Simulation summary

crystal; space group; case; method; remark; surface energy γ [J m-2]
Ba2PtCuZn6; R-3m; (11-20) slab, t_film = 9.9 Å; PET-OMat-S (machine-learned potential); -; 0.68
hcp Ba; P63/mmc; (0001) surface, 7.1 Å film; MACE-MPA-0 (machine-learned potential); -; 0.23
CuGaGe; F-43m; (110) slab, t_film = 8.2 Å; PET-MAD-S 1.6 (machine-learned potential); -; 0.85
YbPb; P4/mmm; (110) surface, 12.5 Å film; LDA; doubtful: it includes the strain energy of another functional's geometry; 0.75
CaYPt4Sn2; P-6m2; (11-20) slab, t_film = 11.3 Å; HISS; doubtful: it includes the strain energy of another functional's geometry; 1.27
Ru3Ir; P-6m2; (11-20) slab, t_film = 8.1 Å; LDA; doubtful: it includes the strain energy of another functional's geometry; 4.01
KScS2; R-3m; (11-20) surface, 7.6 Å film; r2SCAN; -; 0.60
Ag3Cu7; P4mm; (110) slab, t_film = 7.7 Å; LDA; doubtful: it includes the strain energy of another functional's geometry; 1.63